With mBJ, we obtain for AlBN2 (Pmm2) a computed direct band gap of 4.617 eV.

Calculations on PbAl2HfO6 (R32) with AM05 yield a computed direct band gap of 3.047 eV.

With PET-OMat-S+D3(BJ) (machine-learned potential), we obtain for ScCu3Se3 (R-3) (at 15 GPa) a volume per atom of 15.2 Å³/atom.

With PET-OMat-S (machine-learned potential), we obtain for In2PN (R3m) a volume per atom of 21.0 Å³/atom.

Calculations on MnZnTe2 (P-4m2) with MACE-MPA-0 (machine-learned potential) yield a volume per atom of 31.3 Å³/atom.

With PET-OMat-S (machine-learned potential), we obtain for ZrCoSb (F-43m) (lattice fixed to that of ZrCoBi) a softest optical mode frequency at q = 0 (negative if unstable) of 176.7 1/cm.

With DFT-PBEsol, we obtain for CaTaBiO6 (F-43m) a density of 6.764 g/cm^3, a nearest-neighbor distance averaged over all atoms of 2.061 Å, a lattice parameter a of 8.023 Å and a mean distance d_avg of the 6 nearest atoms from the Bi site of 2.062 Å.

With DFT-PBEsol, we obtain for TiRuO3 (R3c) (uniaxial strain ε = -1% along [0001]) an E_strain of 0.540 meV atom⁻¹ and a uniaxial stress σ (positive in tension) of -1.622 GPa.

Calculations on ordered In0.25Ga0.75Te (P3m1) with PBE+D3(BJ) yield a volume per atom of 31.0 Å³/atom.

Calculations on ZnB4Ge (Pmmm) (at 9 GPa) with DFT-PBEsol yield a volume per atom of 9.0 Å³/atom.

With MACE-MPA-0 (machine-learned potential), we obtain for Ca3AlN3 (P4/mmm) a C44 of 33.25 GPa.

With DFT (LDA), we obtain for rock-salt SrSe (Fm-3m) a harmonic mean of the directional hole effective masses of 0.402 mₑ.